Compound; System; Functional; Remark; Result
aminated m-HfO2(001) (3.8 μ-NH2 and 3.8 μ-OH per nm²); reaction Ru(tmm)(CO)3 → Ru(tmm)(CO)2* + CO (Ru(tmm)(CO)3 = tricarbonyl(trimethylenemethane)ruthenium), A = 1.06 nm², P = 10 Pa; transition-state theory on HSE06-D3(BJ)//r2SCAN+rVV10; "r2SCAN+rVV10 missed its lab check on sticking probabilities; a lower path may exist; a lower, reacted state exists; the slab has a lower form"; "log10 of the net rate per site in s⁻¹ at 150 °C, ignoring competing reactions -11.4; log10 of the net rate per site in s⁻¹ at 250 °C, ignoring competing reactions -9.2; log10 of the net rate per site in s⁻¹ at 350 °C, ignoring competing reactions -7.6; log10 of the net rate per site in s⁻¹ at 450 °C, ignoring competing reactions -6.5"
(110) face of silicon in which every outermost atom carries one hydrogen atom; reaction Si-H* + HfCl4 → Si-Cl* + HfHCl3, simulation cell cross-section 1.25 nm²; rev-vdW-DF2//r2SCAN+rVV10; not checked against measurements; "ΔE_rxn (separated reactants → adsorbed products) 0.71 eV; reaction energy from the separated reactants to the separated products 1.13 eV; energy of desorption of the volatile product 0.41 eV"
β-Si3N4(0001) with 6.0 × 10¹⁴ cm⁻² OH and 6.0 × 10¹⁴ cm⁻² NH; reaction O-H* + Ru(C6H6)(chd) → O-Ru(C6H6)(chd·H)* (Ru(C6H6)(chd) = (benzene)(1,3-cyclohexadiene)ruthenium), simulation cell cross-section 1.50 nm²; HSE06-D3(BJ)//r2SCAN+rVV10; "not checked against measurements; the slab has a lower form"; ΔE_rxn (separated reactants → adsorbed products) -0.16 eV
clean (110) surface of tungsten; "reaction [C8H17S]* + MoCl5 → Cl* + [C8H17S]MoCl4 at a full inhibitor layer of 1-octanethiol (bound by OctSH → C8H17S* + ½ H2; 6.1 per nm²), A = 1.48 nm², P = 10 Pa"; transition-state theory on optB88-vdW//r2SCAN+rVV10; "not checked against measurements; a higher saddle may lie on the way; from a constrained structure, not a true saddle; the adsorbed precursor is ionized, so this holds only at about one per cell; the top may be a constrained point on the way into the layer; with estimated vibrations"; "Arrhenius activation energy for reaction from the adsorbed state (400 °C) 3.36 eV; base-10 logarithm of the unimolecular rate constant from the adsorbed state in s⁻¹ at 400 °C -13.8"
amorphous MoO3 with 4.1 OH/nm² (model of the native oxide on Mo); "reaction C6H11O* + H2 → C6H12O + H* at a full inhibitor layer of 3-hexyne (bound by hexyne + H* → C6H11*; 2.7 per nm²), simulation cell cross-section 1.46 nm²"; optB88-vdW//r2SCAN+rVV10; "r2SCAN+rVV10 missed its lab check on layers' densities and losses; one patch of a glass that a learned potential made"; "activation barrier relative to the adsorbed state 2.44 eV; transition-state energy referenced to the reactants at infinite separation 2.29 eV; ΔE_rxn (separated reactants → adsorbed products) 1.19 eV; reaction energy from the separated reactants to the separated products 2.01 eV; energy of desorption of the volatile product 0.82 eV"
pristine TiN(100); "reaction [C4H9S]* + ZnEt2 → Et* + [C4H9S]ZnEt (ZnEt2 = diethylzinc) at a full inhibitor layer of butanethiol (bound by BuSH → C4H9S* + ½ H2; 5.6 per nm²), A = 1.78 nm², P = 10 Pa"; transition-state theory on r2SCAN+rVV10; "not checked against measurements; in the adsorbed product the ligand only bridges to the surface; other bonds change too; the reference layer relaxed to a lower form; with estimated vibrations"; "Ea,des of the gaseous product at 250 °C (Arrhenius) 0.96 eV; lg(A/s⁻¹), desorption of the gaseous product, T = 250 °C 17.5; log10 of the desorption rate constant of the gaseous product in s⁻¹ at 250 °C 8.3"
CoSi2(111) (bare, Si-Co-Si termination); reaction aniline → C6H6N* + H* (by C-H scission), simulation cell cross-section 1.10 nm²; r2SCAN+rVV10; -; "dTS(C–H) of the bond cleaved in the reaction 1.54 Å; lower bound on the saddle-point imaginary frequency 450 1/cm; ZPE(TS) − ZPE(separated reactants) -0.08 eV"
amorphous Al2O3 with 7.2 OH per nm²; "reaction C6H15OSi* + H2 → C6H16OSi + H* at a full inhibitor layer of butyl(dimethylamino)dimethylsilane (bound by SiMe2(nBu)(NMe2) + H* → SiC6H15* + C2H7N; 2.7 per nm²), 1.11 nm² cell"; r2SCAN+rVV10; "this method missed its lab check on layers' densities and losses; one patch of a glass that a learned potential made; the slab has a lower form"; "activation barrier relative to the adsorbed state 1.88 eV; transition-state energy referenced to the reactants at infinite separation 1.79 eV; ΔE_rxn (separated reactants → adsorbed products) 1.77 eV; reaction energy from the separated reactants to the separated products 2.24 eV; energy of desorption of the volatile product 0.47 eV"
clean (0001) surface of ruthenium; "reaction Ru(tmm)(CO)3 → Ru(tmm)(CO)2* + CO* (Ru(tmm)(CO)3 = tricarbonyl(trimethylenemethane)ruthenium) at a full inhibitor layer of acetone (bound by acetone → C3H5O* + ½ H2; 4.4 per nm²), simulation cell cross-section 1.57 nm²"; rev-vdW-DF2//r2SCAN+rVV10; "not checked against measurements; the inhibitors move aside, over an unknown barrier"; ΔE_rxn (separated reactants → adsorbed products) -1.89 eV
bare WC(0001), W-terminated; "reaction MoO2Cl2 → MoO2Cl* + Cl* at a full inhibitor layer of (dimethylamino)trimethylsilane (bound by SiMe3(NMe2) → SiC4H12N* + CH3*; 1.1 per nm²), simulation cell cross-section 0.88 nm²"; r2SCAN+rVV10; not checked against measurements; ΔE_rxn (separated reactants → adsorbed products) -4.39 eV
clean (111) surface of copper; "reaction [C4H9S]* + MoO2Cl2 → Cl* + [C4H9S]MoO2Cl at a full inhibitor layer of butanethiol (bound by BuSH → C4H9S* + ½ H2; 6.1 per nm²), less one molecule per cell,, A = 1.48 nm², P = 10 Pa"; transition-state theory on optB88-vdW//r2SCAN+rVV10; "not checked against measurements; from a constrained structure, not a true saddle; the top may be a constrained point on the way into the layer; with estimated vibrations"; Arrhenius activation energy for reaction from the adsorbed state (400 °C) 0.40 eV
bare Mo(110); "reaction [C4H12O3Si]* + Mo(CO)6 → [C4H12O3Si]Mo(CO)5* + CO at a full inhibitor layer of butyltrihydroxysilane (bound by Si(nBu)(OH)3 → SiC4H11O3* + ½ H2; 5.2 per nm²), 1.54 nm² cell, gas at 10 Pa"; transition-state theory on optB88-vdW//r2SCAN+rVV10; "not checked against measurements; from a constrained structure, not a true saddle; the final products' energy is unknown; the reference layer relaxed to a lower form; with estimated vibrations"; "log10 of the net rate per site in s⁻¹ at 150 °C, ignoring competing reactions -54.7; log10 of the net rate per site in s⁻¹ at 250 °C, ignoring competing reactions -44.9; log10 of the net rate per site in s⁻¹ at 350 °C, ignoring competing reactions -38.3"